| formula | space group | system | functional | calculated smallest direct gap [eV] |
|---|---|---|---|---|
| Cd3AsClI2 | Pm | in the Cd3SbClI2 lattice | PBEsol | 0.808 |